Computed values

Q: What does r2SCAN give for AlMoHf (space group Amm2, #38)?
A: The Re(ε) at 633 nm is -2.2 and the Im(ε) at 633 nm is 28.

Q: What does r2SCAN give for Ba3CaGa3 (space group P63/mmc)?
A: The Re(ε) at 633 nm is 3.4 and the Im(ε) at 633 nm is 18.

Task: estimate the r2SCAN result for Ga2Rh4La3 (space group C2/m, #12).
Answer: Re(ε) at 633 nm 1.1 and Im(ε) at 633 nm 20

Task: estimate the r2SCAN+rVV10 result for SrCa2YbSb2O (space group I4mm).
Answer: Re(ε) at 633 nm 9.7 and Im(ε) at 633 nm 2.5